{"compound": "monoclinic ordered AgAlSe1.5S0.5", "space_group": "C2", "method": "at 0 K, r2SCAN", "largest component of the clamped Pockels tensor [pm/V]": 2.40, "clamped n³r/ε in the optimal direction (ε parallel to the applied field) [pm/V]": 4.12, "largest n³r at constant strain [pm/V]": 34.7}